Compound	Space group	System	Functional	Remark	Result
SnBiSbTe4	R3m	-	r²SCAN+rVV10	doubtful: it includes the strain energy of another functional's geometry	formation energy -0.22 eV/atom
Mo4 Ti1	I4/m	-	DFT-LDA	-	density of states within about 0.2 eV of the Fermi level 0.619 states/eV per atom
Al3 Cr1 O6	R3	point defect V_Al⁰ (site 3 of 3), 40-atom simulation cell	PBE+U	-	net spin moment of the cell 9 μB; largest spin moment on one atom 2.846 μB
Ge3 Si5	P-43m	-	GFN1-xTB (tight binding)	-	volume 22.8 Å³/atom
D022 ZrAl3	-	point defect V_Al⁰ (site 2 of 2), 36-atom simulation cell	GGA-PBE	-	mean outward shift of the defect site's first shell of neighbours -0.012 Å; largest shift of a host atom 0.044 Å
C2 Hf1 Zr1 (010) surface	Pmmn	film thickness 7.0 Å	PET-OMat-S (machine-learned potential)	-	surface energy 1.67 J/m2
Cd1 H2 O2	-	point defect V_O⁰ in a sheet, 35-atom simulation cell	r²SCAN	doubtful	electron affinity 1.40 eV
CuAuSn	I4/mmm	(001) surface, 6.5 Å film	MACE-MPA-0 (machine-learned potential)	-	surface energy 0.50 J/m2
C2 Pb1 Si1	P3m1	-	PET-MAD-S 1.6+D3(BJ) (machine-learned potential)	-	elastic constant C44 63.60 GPa
CuZnS2	P3m1	Sb substituting for Cu, under +2% of biaxial strain in the (0001) plane, 1 in 9	r²SCAN+SOC	-	density of states within about 0.4 eV of the Fermi level 0.368 states/eV per atom
Li1 O6 Sb1 Sn1 Ti1	R3	-	LDA+U	-	electron effective mass 1.01 m_e
Al2 As1 Ga1 Sr1 (11-20) surface	P3m1	film thickness 8.5 Å	r²SCAN	-	calculated band gap 0.31 eV